DFT results

| formula | symmetry | system | theory | rms displacement u_rms of atoms from their lattice sites [Å] | ε_max, largest principal strain against the volume-matched perfect crystal, in any cell, ±2 pp [%] |
|---|---|---|---|---|---|
| hexagonal Ru | P63/mmc, hexagonal | randomly distributed Hf_Ru substitutional defects, 12.0 defects per 100 lattice sites | DFT (PBEsol) | 0.10 | 0.7 |